Formula; Case; Functional; Remark; Result
scission of surface-bound Mo(CH₂CHCHCH₂)₃ into surface-bound Mo(CH₂CHCHCH₂)₂ and CH₂CHCHCH₂ on Mo(110) predosed with H to 11.4 atoms/nm²; supercell area of 1.75 nm²; r2SCAN+rVV10//rev-vdW-DF2; "the same calculation in rev-vdW-DF2 missed its lab check on clean surfaces' barriers; the barrier may be far too high, as the path may not begin at the reactant's lowest pose"; "activation barrier from the adsorbed reactant 1.69 eV; energy of the transition state relative to the gas-phase reactant -2.06 eV"
dissociation of adsorbed CH₃CH₂I into adsorbed C₂H₅ and I on CO-precovered Ru(0001) (9.8 CO per nm²); supercell area of 1.02 nm²; r2SCAN+rVV10//rev-vdW-DF2; the same calculation in rev-vdW-DF2 missed its lab check on clean surfaces' barriers; "activation barrier from the adsorbed reactant 0.61 eV; reverse activation barrier from the separately adsorbed products 1.51 eV; energy of the transition state less that on the clean surface, both relative to the gas 0.52 eV"
elementary step Al(CH₃)₃* ⟶ Al(CH₃)₂* + CH₃* on Al₃Ta(110) (Al termination) precovered with 8.6 CH₃O/nm²; supercell area of 1.4 nm²; r2SCAN+rVV10//rev-vdW-DF2; "the same calculation in rev-vdW-DF2 missed its lab check on clean surfaces' barriers; an adsorbed state may be short-lived; the layer has a lower arrangement that the search missed; the saddle has no imaginary mode on a rigid slab; the surface itself rearranges; the layer rearranges into a higher form than its reference, and a lower one may exist; getting through the layer probably has a higher barrier"; activation barrier from the adsorbed reactant 2.13 eV
reaction Me-amd* → CH3CNCH3* + CH3N* on Al/Cu-terminated η2-CuAl(001) (axes b < c < a); Me-amd: N,N'-dimethylacetamidinate; RPBE//rev-vdW-DF2; a much lower path may exist; activation barrier from the adsorbed reactant 1.55 eV
reaction Al(dmap)(CH3)2* → Al(CH3)2* + dmap* on Al/Ni-terminated NiAl(110) precovered with 2.4 dmap per nm²; 1.64 nm² cell, dmap: 1-dimethylamino-2-propoxide; rev-vdW-DF2; "this method missed its lab check on clean surfaces' barriers; the layer has a lower arrangement that the search missed; the layer rearranges into a higher form than its reference, and a lower one may exist"; "activation barrier from the adsorbed reactant 1.80 eV; energy of the transition state relative to the gas-phase reactant 1.27 eV"
O loss from cyclo[C(O)CHCH₂CHCHCHCHCH]* to the surface, giving cyclo[CCHCH₂CHCHCHCHCH]* + O*, on Rh(100); -; optB88-vdW//rev-vdW-DF2; the same calculation in rev-vdW-DF2 missed its lab check; activation barrier from the adsorbed reactant 1.39 eV
reaction Ni(CH2CHCH2)(Cp)* → Ni(CH2CCH2)(Cp)* + H* on Ni-terminated δ-Ni2Si(100) (axes b < a < c) precovered with 1.9 CH2CHCH2 per nm²; supercell area of 1.05 nm²; optB88-vdW//rev-vdW-DF2; "the same calculation in rev-vdW-DF2 missed its lab check on clean surfaces' barriers; the layer rearranges into a higher form than its reference, and a lower one may exist; an adsorbate's ring lies on the surface, and has nearly left its metal; close to its periodic image, so may depend on the cell's size; DFT didn't follow the whole path"; activation barrier from the adsorbed reactant 1.27 eV
the reaction CH2CHCCH* → CH2CHCC* + H* on Si/Ti-terminated C54-TiSi2(131) (axes a < b < c); -; optB88-vdW//rev-vdW-DF2; the same calculation in rev-vdW-DF2 missed its lab check; "activation barrier from the adsorbed reactant 1.12 eV; energy of the transition state relative to the gas-phase reactant -2.31 eV"
the reaction SiFCH3* → CH3* + SiF* on Co/Si-terminated CoSi2(110); -; optB88-vdW//rev-vdW-DF2; the same calculation in rev-vdW-DF2 missed its lab check; activation barrier from the adsorbed reactant 1.02 eV
CH₃OH* → CH₂OH* + H* on acac-precovered Ir(211) (1.6 acac/nm²); 1.82 nm² cell, acac: acetylacetonate; rev-vdW-DF2; "this method missed its lab check on clean surfaces' barriers; the layer has a lower arrangement that the search missed; the layer rearranges into a higher form than its reference, and a lower one may exist; the search may have missed a lower arrangement of the layer"; "activation barrier from the adsorbed reactant 0.66 eV; reverse activation barrier from the separately adsorbed products 1.20 eV"
the reaction SiBrI2* → SiBrI* + I* on Mo/Si-terminated tetragonal MoSi2(110); -; rev-vdW-DF2; "this method missed its lab check; further bonds break past the saddle"; activation barrier from the adsorbed reactant 0.11 eV
reaction AlCpCl* → AlCl* + (Cp)* on Al/Ru-terminated RuAl(110); -; r2SCAN+rVV10//rev-vdW-DF2; "the same calculation in rev-vdW-DF2 missed its lab check; an adsorbate's ring lies on the surface, and has nearly left its metal; the slab's lower magnetic state isn't used"; activation barrier from the adsorbed reactant 0.16 eV